Simulation summary

With HSE06 hybrid DFT, we obtain for Al on Ti's site in tetragonal SrTiO3 (I4/mcm) (charge 0, spin 1/2, about C1 symmetry, nucleus: Sr with 12 O at 2.65 to 2.86 Å, 2.79 Å from the atom with the most spin, mean of 2 alike) (remark: this charge is never the stable one; some of the distortion may be the host's own; the isotropic part lacks core polarization) an isotropic ⁸⁷Sr hyperfine coupling constant of 3.18 MHz and a b(⁸⁷Sr) (hyperfine convention A∥ = a + 2b) of -0.29 MHz. With RPBE + transition-state theory with r2SCAN vibrations, we obtain for AlHf (Cmcm, no. 63) (Al-rich by 0.2 at.%) (remark: the same calculation in r2SCAN missed its lab check on diffusion in compounds; a lower path may exist) a local Arrhenius slope at 300 °C, as an activation energy, of the net-transport (not tracer) diffusivity of Hf in the b direction of 3.83 eV, a log₁₀ of the b-axis Hf diffusivity for net mass transport (not the tracer diffusivity) in cm²/s at 100 °C of -54.4, a log₁₀ of the b-axis Hf diffusivity for net mass transport (not the tracer diffusivity) in cm²/s at 300 °C of -36.6 and a log₁₀ of the b-axis Hf diffusivity for net mass transport (not the tracer diffusivity) in cm²/s at 400 °C of -31.5. Calculations on the gas-phase DEA reaction TiOBr₂ + e⁻ → TiBr₂ + O⁻ with ωB97M-V//ωB97X-D3(BJ) (remark: not checked against measurements; unsure, as CCSD(T) disagrees) yield a thermodynamic energy threshold E_thr at 0 K of 4.75 eV. With DFT-LDA, we obtain for rutile-phase TiO₂ (25% of the full epitaxial strain for a RuO₂ substrate applied to a (001) film, P42/mnm symmetry, ideal rutile axes ordered a ≤ b) (remark: not checked against measurements) a unit-cell edge length a of 4.521 angstrom, a b-axis length of 4.521 angstrom, a length of lattice vector c of 2.932 angstrom and a cell volume divided by the number of formula units of 29.97 Å3. With r2SCAN+rVV10//rev-vdW-DF2, we obtain for SiH3 adsorbed on Rh(111) precovered with 4.0 Cl per nm² (1.01 nm² cell) (remark: the same calculation in rev-vdW-DF2 missed its lab check on clean surfaces; an adsorbed state may be short-lived; the slab's lower magnetic state isn't used) a formation energy relative to SiH₄(g) and H₂(g) of -2.31 eV. Calculations on I on Ir's site in Ir (Fm-3m) with LAK + defect scattering theory yield a residual resistivity per atomic percent in the dilute limit of 5.85 μΩ cm per at.%. With B2GP-PLYP-D3(BJ)//ωB97X-D3(BJ), we obtain for the gas-phase dissociative electron attachment e⁻ + CuEt → Cu + C2H5⁻ (remark: not checked against measurements) a thermodynamic energy threshold E_thr at 0 K of 2.53 eV. Calculations on an isolated pair of neutral Cl and I atoms (lowest electronic state found, spin-unrestricted) with scalar-relativistic Hartree-Fock (remark: unlike r2SCAN's) yield a N_α − N_β at R = 0.3 Å of 4 and a N_α − N_β at R = 0.9 Å of 0.00. With HISS, we obtain for the chlorine-on-oxygen substitutional defect in InGaZnO₄ (amorphous, 270 K/ps cooling) (O site with Ga–O = 1.82 Å and In–O = 2.14, 2.32 Å before defect formation) (remark: a learned potential made the glass; not checked against measurements; one site in one model; includes a lasting rearrangement of the glass) a transition level ε(-/+) measured down from the CBM of -0.25 eV. Calculations on a Ga atom (bonded to 4 O; 3.07 Å from the defect) at an O vacancy holding two H (charge +2; as one H on metal and a hydroxyl; the missing O was bonded to 1 Ga and 3 Zn; nearest metals Ga at 1.7 Å, Zn at 2.1 Å, Zn at 2.2 Å, Zn at 2.7 Å and Ga at 3.0 Å) in amorphous In-Ga-Zn oxide (In:Ga:Zn = 1:3:2) with r2SCAN meta-GGA (remark: such values missed their lab check; a learned potential made the glass; includes a lasting rearrangement of the glass; the sign means little, as η is near 1) yield a ⁷¹Ga C_Q of 10.2 MHz and a η (EFG) of 0.95. With rev-vdW-DF2, we obtain for Al_Ti in Ti₅Si₃(0001) (Si/Ti-terminated, site depth 5.1 Å) (remark: this method missed its lab check on pure metals; run without spin, though it may be magnetic) a substitution energy of Al for Ti relative to bulk Al and bulk Ti of 1.24 eV. Calculations on gaseous SeHI⁻ (doublet, anion of: hydridoiodoselenium) with ωB97X-D3(BJ) yield a ZPE of 0.186 eV. With HSE06 at r2SCAN's lattice, we obtain for sodium in an interstitial position adjacent to substitutional boron on the silicon site (Naᵢ–B_Si) in alpha-quartz SiO₂ (P3₂21, no. 154) (C1 geometry, q = 0) an average B–O bond length over 2 bonds to the defect B of 1.434 angstrom. Calculations on Rh_Ti substitutional defect in amorphous TiSi (unweighted average over sites) with r2SCAN meta-GGA (remark: not checked against measurements; a learned potential made the glass; some hops differ from the host atom's; some hops don't start from their lowest state; sites were chosen for an easy hop of the host's atom) yield a vacancy binding energy, E_b, with a neighbouring Ti vacancy (positive if attractive) of -0.11 eV and a vacancy-hop activation energy relative to Ti self-diffusion (migration barrier difference minus binding energy) of -0.06 eV. Calculations on the recoil ejection of SiF from the surface of initially clean Si(100)-p(2×2) (asymmetric dimers) with 6.8 F/nm² added (single 8.498 eV recoil event, entire SiF fragment knocked perpendicularly away from the surface, initially held by 3 Si–Si bonds with its Si atom 1.51 Å lower than the highest atom, lateral cell area 1.18 nm², 0 K) with r2SCAN molecular dynamics yield a vertical displacement of SiF at 102.99 fs of 3.55 angstrom and a vertical displacement of SiF at 125.84 fs of 4.01 angstrom. Calculations on the band of the Ge-H stretch of GeH bonded to three Ge (4 modes per cell) at the reacting site before the step Ge-H* + Hf(NMe2)4 → Ge-Hf(NMe2)3* + HNMe2 on H-terminated Ge(100)-(2×1) (one H per dimer atom) (lateral cell size 1.3 nm²) with r2SCAN+rVV10 (remark: not checked against measurements; this method's intensities are noisy on Si and Ge, and weak ones by twofold or more) yield an infrared intensity I_⊥ (per cell, field perpendicular to the surface plane) of 110 km/mol.